Calculated properties

Within PBE, MoPt2Si3 (Pmc21) is found to have a density of states within about 0.4 eV of the Fermi energy of 0.212 states/eV per atom.

Zr substituting for Hf in HfTi2N3 (I4/mmm) (1 in 5) was studied in PBE, where its density of states within about 0.4 eV of the Fermi energy equals 0.381 states/eV per atom.

Vanadium at the Ti position (site 1 of 2) in ordered Zr0.4Ti0.6N (R-3m) (1 of 12 replaced) was studied in r²SCAN, where its density of states within about 0.4 eV of the Fermi energy equals 0.387 states/eV per atom.

Within r²SCAN, a (11-20)-oriented PtSrAs surface (P63/mmc) (8.6 Å thick) is found to have a density of states within about 0.4 eV of the Fermi energy of 0.658 states/eV per atom.

a (11-20)-oriented NiAs-type CrSb surface (P63/mmc) (6.0 Å thick) was studied in PBE, where its density of states within about 0.4 eV of the Fermi energy equals 0.668 states/eV per atom, its spin polarization P close to the Fermi level equals 26.11 % and its largest on-site spin moment equals 3.361 μ_B.

Within LDA, a neutral Sn vacancy in rock-salt SnAs (supercell of 32 atoms) is found to have a density of states within about 0.4 eV of the Fermi energy of 0.406 states/eV per atom.

TaNb2C3 (P-3m1) was studied in r²SCAN, where its density of states within about 0.4 eV of the Fermi energy equals 0.329 states/eV per atom.

Within r²SCAN, Zn substituting for In in PtIn2 (Fm-3m) (1 in 16) is found to have a density of states within about 0.4 eV of the Fermi energy of 0.395 states/eV per atom.

Within PBE, PbCdNa2 (F-43m) is found to have a density of states within about 0.4 eV of the Fermi energy of 0.244 states/eV per atom.

Within GFN1-xTB (tight binding), a neutral Nb vacancy in NbSe2 (P63/mmc) (24-atom cell) is found to have a density of states within about 0.4 eV of the Fermi energy of 1.062 states/eV per atom.

TiGeSi (F222) was studied in PBEsol, where its density of states within about 0.4 eV of the Fermi energy equals 0.362 states/eV per atom.

Within r2SCAN+D3(BJ), AgGaOS (Pmm2) (remark: doubtful) is found to have a density of states within about 0.4 eV of the Fermi energy of 0.075 states/eV per atom.

As at the P position (next to 3 Al and 1 In) in AlIn2N2P (P3m1) (1 of 6 replaced) was studied in PBEsol, where its density of states within about 0.4 eV of the Fermi energy equals 0.080 states/eV per atom.

A neutral Au interstitial in Au (Fm-3m) (27-atom cell) was studied in PBEsol (remark: doubtful), where its density of states within about 0.4 eV of the Fermi energy equals 0.303 states/eV per atom.

S at the Cl position in a sheet of VOCl (25% S doping) was studied in r²SCAN, where its density of states within about 0.4 eV of the Fermi energy equals 0.385 states/eV per atom, its spin polarization P close to the Fermi level equals 99.99 %, its net spin magnetization integrated over the cell equals 7 μ_B and its largest on-site spin moment equals 1.761 μ_B.

Within r2SCAN+rVV10, ordered SnMoS3.5Se0.5 (Pm) is found to have a density of states within about 0.4 eV of the Fermi energy of 0.323 states/eV per atom.

MnFePtNi5 (Immm) was studied in r²SCAN, where its density of states within about 0.4 eV of the Fermi energy equals 0.524 states/eV per atom, its spin polarization P close to the Fermi level equals -38.64 % and its largest on-site spin moment equals 3.576 μ_B.

Within GFN1-xTB (tight binding), a neutral S vacancy (site 1 of 7) in W3NbS7Se (Pm) (supercell of 24 atoms) is found to have a density of states within about 0.4 eV of the Fermi energy of 0.217 states/eV per atom.

Within PBEsol, cubic PtBaAs is found to have a density of states within about 0.4 eV of the Fermi energy of 0.424 states/eV per atom.

A neutral Eu vacancy in EuB6 (Pm-3m) (28-atom cell) was studied in PBEsol (remark: doubtful), where its density of states within about 0.4 eV of the Fermi energy equals 0.407 states/eV per atom and its spin polarization P close to the Fermi level equals 83.48 %.

Within LDA, Nb at the Zr position in AlZr2HfC4 (Pmmm) (25% Nb doping) is found to have a density of states within about 0.4 eV of the Fermi energy of 0.292 states/eV per atom.

Within PBEsol, a neutral Se vacancy in ullmannite-type PdSbSe (supercell of 24 atoms) is found to have a density of states within about 0.4 eV of the Fermi energy of 0.417 states/eV per atom.

Ge substituting for Si in HfVSi (P4/nmm) (1 in 8) was studied in r²SCAN, where its density of states within about 0.4 eV of the Fermi energy equals 0.440 states/eV per atom.

Within PBEsol, a neutral Cu vacancy in a sheet of CuTe (supercell of 32 atoms) is found to have a density of states within about 0.4 eV of the Fermi energy of 0.350 states/eV per atom.

Within PBE, Cl at the S position (next to 3 Ta) in WTaS4 (P-6m2) (25% Cl doping) (remark: doubtful: the average over energy may be far from the value at the Fermi level itself, and can even change the other way) is found to have a density of states within about 0.4 eV of the Fermi energy of 0.025 states/eV per atom.

Within SCAN, Ga at the Si position in HgSiN2 (R3m) (1 of 7 replaced) (remark: doubtful: the average over energy may be far from the value at the Fermi level itself, and can even change the other way) is found to have a density of states within about 0.4 eV of the Fermi energy of 0.184 states/eV per atom.

Within PBE, a neutral Si vacancy (next to 1 Si and 3 Sn) in ordered Sn0.25Si0.75 (P-6m2) (supercell of 32 atoms) is found to have a density of states within about 0.4 eV of the Fermi energy of 0.205 states/eV per atom.

Within r²SCAN, a neutral H interstitial in B20 PtAl (P213) (32-atom cell) is found to have a density of states within about 0.4 eV of the Fermi energy of 0.104 states/eV per atom.

RuNiAl2 (P4/mmm) was studied in PBEsol, where its density of states within about 0.4 eV of the Fermi energy equals 0.381 states/eV per atom.

A neutral Ac vacancy in InAc3 (P63/mmc) (supercell of 24 atoms) was studied in r2SCAN+D3(BJ), where its density of states within about 0.4 eV of the Fermi energy equals 1.004 states/eV per atom.

Within PBEsol+D3(BJ), GaAl3As4 (C2/m) (under -1.2% of biaxial strain in the (11-20) plane) is found to have a density of states within about 0.4 eV of the Fermi energy of 0.284 states/eV per atom.

Within PBEsol, Co at the Mn position in AlMn2B2 MAB phase (1 of 10 replaced) is found to have a density of states within about 0.4 eV of the Fermi energy of 0.572 states/eV per atom, a spin polarization P close to the Fermi level of 4.51 %, a net spin magnetization integrated over the cell of 3.339 μ_B and a largest on-site spin moment of 0.706 μ_B.